{"formula": "ordered Cs0.5Na0.5Li2Bi", "sg": "P3m1", "xc": "PBEsol+SOC", "remark": "doubtful: it includes the strain energy of another functional's geometry", "energy of mixing from CsNa5Bi2 and CsLi5Bi2 in the P3m1 structure [meV/atom]": 4.366}